First-principles data

ωB97X-D3(BJ) gives the gas-phase ligand exchange Ru(CH3)Cp(CO)2 + GeH4 → RuHCp(CO)2 + GeH3CH3 a length of the new ruthenium–hydrogen bond in the first reaction product of 1.58 Å, a first-product Mayer bond order for the newly created Ru–H bond of 0.82, a q_Ru (Hirshfeld, product 1) of 0.26 e, a length of the newly formed Ge–C bond in the second product of 1.95 Å, a Mayer's bond order for the new germanium-carbon bond in the second-listed product of 1.06 and a Hirshfeld charge of the germanium atom in the second product of 0.28 e. ωB97X-D3(BJ) gives the abstraction reaction RuH₂(PF₃)₄ + OH → RuH(PF₃)₄ + H₂O in the gas phase an internuclear separation of the reacting Ru–H bond in the first reactant of 1.63 Å, a MBO of the reacting Ru–H bond in reactant 1 of 0.80 and an atomic charge of Ru in the first reactant from Hirshfeld population analysis of -0.03 e. ωB97X-D3(BJ) gives the gas-phase ligand exchange RuOF4 + GeH4 → RuH(O)F3 + GeH3F (remark: a species has a lower, rearranged form) a length of the new ruthenium–hydrogen bond in the first reaction product of 1.56 Å, a first-product Mayer bond order for the newly created Ru–H bond of 0.89 and a q_Ru (Hirshfeld, product 1) of 0.88 e.